Computed values

Within HSE06 hybrid DFT, Nb(BO3)(TeO3) [#4] is found to have an E_f of -2.06 eV/atom.